| Compound | Space group | Case | Method | Remark | Result |
|---|---|---|---|---|---|
| low cristobalite (SiO₂) | - | +1.5% shear strain between [110] and [001] | MACE-MPA-0+D3(BJ) (machine-learned potential) | - | ΔE vs. the undeformed cell 0.678 meV atom⁻¹; shear component of the stress tensor 1.034 GPa |
| Ba₂Cu₂VO₅ | Cmmm | - | PBE+U | - | max. atomic spin moment ms 1.520 Bohr magnetons |
| Heusler MgNi₂In | - | +1.5% biaxial strain in the (001) plane, other dimensions held | r²SCAN | doubtful: it includes the strain energy of another functional's geometry | ΔE vs. the undeformed cell 14.76 meV atom⁻¹ |
| MnFe3PdNi3 | P4mm | - | PBE | doubtful | mean density of states in a window of roughly ±0.2 eV centred on EF 0.759 states/eV per atom; spin polarisation in the vicinity of the Fermi level -52.46 % |